DFT results

Calculations on Ca3La2Cu6 (space group R-3m, no. 166) with r2SCAN+rVV10 yield a ρ of 4.72 g/cm^3, a decomposition energy (negative if stable) of 24 meV atom⁻¹, a cohesive energy of 3.73 eV per atom and a Fermi-level density of states of 0.65 per eV per atom.
With r2SCAN, we obtain for NaYSiO4 (space group Pnma, no. 62) a ρ of 3.69 g/cm^3, a decomposition energy (negative if stable) of -30 meV atom⁻¹ and a cohesive energy of 6.25 eV per atom.
With r2SCAN+U, we obtain for Lu6V5SiO24 (space group I-4m2, no. 119) a ρ of 6.26 g/cm^3 and a decomposition energy (negative if stable) of 34 meV atom⁻¹.
Calculations on CaAu2HfO4 (space group C2/c, no. 15) with r2SCAN yield a ρ of 9.17 g/cm^3, a decomposition energy (negative if stable) of 97 meV atom⁻¹ and a cohesive energy of 5.59 eV per atom.